- orthorhombic ordered Cd0.25Zn0.75Te0.75Se0.25 (Pmm2): DFT-HSE06 theoretical density 5.535 g/cm3, mean nearest-neighbour (NN) spacing 2.607 Å, a-axis lattice constant 4.333 Å, b-axis length 8.727 Å, unit-cell edge length c 6.111 Å, average bond length from Se to its 4 closest atoms 2.529 Å